First-principles data

SiO2-covered Si(110), Si atom (bonded to 4 O at 1.58 to 1.74 Å; 2.3 Å from the defect's centre; 2.4 Å into the amorphous SiO2 from the interface) at interstitial H (charge +1; 1.3 Å into the amorphous SiO2 from the interface) in a stack
functional: PBEsol ΔSCF on HSE06 geometries
remark: atoms' shifts narrowly missed their lab check; one small model of the interface; the frozen core made Si's shifts 12% too large in test molecules
EB(Si 2p, with defect) − EB(Si 2p, same atom without defect): 1.16 eV
Si 2p ΔBE, initial-state part (with defect minus without, same atom): 1.18 eV
Si 2p chemical shift due to final-state effects, relative to the same atom in the defect-free system: -0.02 eV